First-principles data

Crystal, Case, Functional, Remark, Result
the reaction CH2CH* → C2H2* + H* on Si-terminated NbSi2(10-12), -, harmonic transition-state theory on optB88-vdW//rev-vdW-DF2, "the same calculation in rev-vdW-DF2 missed its lab check on barriers; the barrier may be far too high, as the path may not begin at the reactant's lowest pose", "log10 of the forward rate constant in s⁻¹ (200 °C) 7.0; log10 of the forward rate constant in s⁻¹ (300 °C) 8.0; log10 of the forward rate constant in s⁻¹ (400 °C) 8.7; log10 of the backward rate constant in s⁻¹ (300 °C, per site at unit coverages) 6.3"
gas-phase ion-pair formation e⁻ + AlMeBr2 → AlMeBr⁺ + Br⁻ + e⁻, -, CCSD(T)//ωB97X-D3(BJ), not checked against measurements, thermochemical threshold energy at 0 K 7.97 eV
a free-standing (-201) film of 6 cation layers cut from β (C2/m) Ga2O3, "indexed on a 12.2 × 3.0 × 5.8 Å cell, 2×1 cell, with 1 × (3 O replaced by 2 N) on each face per 45 Å² cell", r2SCAN+rVV10, not checked against measurements, "surface energy (mean of both faces, relative to the crystal and free NH3 and H2O at 0 K) 2.70 J/m2; energy relative to the bulk β (C2/m) phase and free NH3 and H2O at 0 K 630.5 meV per cation; energy change from the bare film (per 3 O replaced by 2 N, taking up NH3 and giving off H2O, negative if favorable) 3.952 eV; magnitude of the difference between its faces' vacuum levels 0.00 eV; change in ionisation energy from the bare film (from the bulk band edge, mean of both faces) -0.78 eV"
one In atom on free-standing pristine monolayer 1H-MoTe2, where it lands, r2SCAN+rVV10, -, Bader charge of In 0.55 e; Hirshfeld moment of In 0.03 μB; net spin moment 1 μB; shortest In-Te distance 3.14 Å
gaseous CuCp2, -, ωB97M-V//PBE0-D3(BJ), -, ground-state spin multiplicity 2
isolated neutral Si–Ar atom pair, "lowest electronic state found, relative to the separated-atom limit", scalar-relativistic r2SCAN, not checked against measurements, interaction energy (0.45 Å apart) 865.4 eV; interaction energy (0.5 Å apart) 642.0 eV; interaction energy (0.6 Å apart) 379.6 eV; interaction energy (0.7 Å apart) 243.7 eV; interaction energy (0.8 Å apart) 166.7 eV; interaction energy (0.9 Å apart) 116.5 eV
a-InGaZnO4 at a low density of 5.53 g/cm³, "O atom (bonded to 2 In, 1 Ga and 1 Zn at 1.93 to 2.34 Å), defect-free, melt-quenched sample 7", LAK on r2SCAN geometries, such values missed their lab check; a learned potential made the glass, quadrupole coupling C_Q of ¹⁷O 1.22 MHz
cubic diamond (C), "Be on a lattice site, q = -2, n_def = 1 × 10²⁰ cm⁻³, no scattering by free carriers", PBEsol (partly with r2SCAN force constants) + T-matrix and Boltzmann transport, "the same calculation in r2SCAN missed its lab check on dopants that give free carriers; from a small supercell, whose images affect the defect strongly", lattice thermal conductivity at 300 K (free paths limited by boundaries to 20 nm) 72.1 W/(m K); lattice thermal conductivity at 300 K (free paths limited by boundaries to 100 nm) 239 W/(m K); lattice thermal conductivity at 300 K (free paths limited by boundaries to 1000 nm) 674 W/(m K)
free-standing 2H-WS2 monolayer with an adsorbed C atom, -, rev-vdW-DF2, the same atoms are lower as another defect; such values missed their lab check, transition level above valence band (+2/+1) -0.67 eV; transition level below conduction band (+2/+1) 2.54 eV; transition level relative to the vacuum level (+2/+1) -6.60 eV; transition level above valence band (+1/0) 0.91 eV; transition level below conduction band (+1/0) 0.96 eV; transition level relative to the vacuum level (+1/0) -5.02 eV
NCCN* dissociation to 2 CN* on Rh(111), -, rev-vdW-DF2, not checked against measurements, reaction energy (each species adsorbed separately) -0.64 eV
the aqueous equilibrium [In(C3H4N2)(H2O)5]³⁺ ⇌ [In(C3H4N2)(OH)(H2O)4]²⁺ + H⁺, "ligand, in any protonation state: pyrazole", ωB97M-V/SMD//B3LYP-D4 with 12 explicit outer waters, this method missed its lab check; the method's mean absolute error on like measurements is 1.6 log units; a structure keeps a stray imaginary mode, pKa at 25 °C 1.7; standard Gibbs energy of reaction at 25 °C 9.9 kJ/mol
polar o-Hf0.5Zr0.5O2 with 12.5% of the cations replaced by Tb and 3.12% of the O sites left vacant as compensation, "at zero stress, single quasirandom Hf14Zr14Tb4O62 supercell without domain walls, tensor axes: 1 long axis, 3 along P (P = 0 in fluorite)", r2SCAN+rVV10, not checked against measurements, elastic constant C44 74 GPa; elastic constant C55 62 GPa; elastic constant C66 99 GPa
gas-phase bond fission of CH2FCHF yielding CH2FCH + F, "parent molecule: 1,2-difluoroethyl radical", CCSD(T)//ωB97X-D3(BJ), not checked against measurements; a ground state's spin is unsure, bond dissociation energy at 0 K 5.16 eV
rocksalt MgO, "biaxially strained (001) film, ε = +1%, space group I4/mmm, pseudo-cubic frame with a ≤ b", DFT (LDA), the same calculation in r2SCAN+rVV10 missed its lab check; r2SCAN+rVV10 missed a lab check of how strain shifts anatase's soft mode, soft-mode frequency along a 381 cm-1; soft-mode frequency along b 381 cm-1; soft-mode frequency along c 437 cm-1; soft-mode share of the ionic permittivity along a 1; soft-mode share of the ionic permittivity along b 1; soft-mode share of the ionic permittivity along c 1
gaseous Mo(CO)4(SMe2), name: tetracarbonyl(dimethyl sulfide)molybdenum, binary-encounter-Bethe (BEB) theory on Hartree-Fock orbitals with an ωB97M-V threshold, not checked against measurements; Hartree-Fock's electronic state may differ from DFT's, peak total electron-impact ionization cross section 24.8 Å²; electron energy at the peak of the ionization cross section 82 eV
gas-phase dissociative ionization e⁻ + Sn(SiMe3)Cl3 → Sn(SiMe3)Cl2⁺ + Cl + 2 e⁻, -, PBE0-D3(BJ)//ωB97X-D3(BJ), not checked against measurements, thermochemical threshold energy at 0 K 10.64 eV